Computed values

W2C (P-31m, no. 162), substitutional Pd impurity at the C site (Pd_C), most stable of the symmetry-inequivalent sites, chemical-potential limits from the pure elements or the onset of spontaneous vacancies, other compounds neglected by optB86b-vdW on r²SCAN geometries (remark: not checked against measurements) → solution energy of Pd under W-rich conditions, relative to bulk Pd 4.66 eV, solution energy of Pd under C-rich conditions, relative to bulk Pd 4.81 eV
LaAlO3 (amorphous), one N2 molecule, at the minimum-energy site of one simulation cell, centre 2.5 Å from the closest atom of the guest-free glass, closest contact N···O = 2.54 Å by rev-vdW-DF2 on r²SCAN+rVV10 geometries (remark: not checked against measurements; a learned potential made the glass) → incorporation energy E_inc (free-gas reference, negative means bound) 0.69 eV
TiSi2O6 (amorphous), one Kr atom, at the minimum-energy site of one simulation cell, centre 2.73 Å from the closest atom of the guest-free glass, closest contact Kr···O = 2.98 Å by rev-vdW-DF2 on r²SCAN+rVV10 geometries (remark: not checked against measurements; a learned potential made the glass; bonds of the glass change; counted from a lower form of the glass) → incorporation energy E_inc (free-gas reference, negative means bound) 0.21 eV
NbAl3 (I4/mmm), Mn on Nb's site, rich limits set by the pure elements or spontaneous vacancies, ignoring other compounds by r²SCAN (remark: not checked against measurements) → solution energy of Mn under Nb-rich conditions, relative to bulk Mn 1.34 eV, solution energy of Mn under Al-rich conditions, relative to bulk Mn -0.59 eV
TaTiN2 (I4_1/amd, no. 141), substitutional Ge impurity at the Ti site (Ge_Ti), ordered phase of the alloy by optB86b-vdW on r²SCAN geometries (remark: not checked against measurements) → heat of solution of germanium (references: bulk Ge and bulk Ti) 5.44 eV
TaB2 (P6/mmm, no. 191), C trapped at a vacancy of B, C coordinated by 3 B, vacancy formation energy included, C from CH4 releasing H2, removed B referenced to elemental B by PBEsol on rescaled r²SCAN geometries (remark: not checked against measurements; the real crystal is probably full of vacancies, unlike this ideal one) → energy of solution ΔE_sol (ZPE not included) 4.13 eV, solution energy E_sol with r²SCAN ZPE 3.56 eV
Pd2Si (P-62m, no. 189), substitutional Mg impurity at the Si site (Mg_Si), most stable of the symmetry-inequivalent sites, chemical-potential limits from the pure elements or the onset of spontaneous vacancies, other compounds neglected by RPBE on r²SCAN geometries (remark: not checked against measurements) → solution energy of Mg under Pd-rich conditions, relative to bulk Mg -1.86 eV, solution energy of Mg under Si-rich conditions, relative to bulk Mg 0.12 eV
Cu (Fm-3m, no. 225), substitutional K (K_Cu) by RPBE on r²SCAN geometries (remark: not checked against measurements) → heat of solution of K from bulk potassium 3.95 eV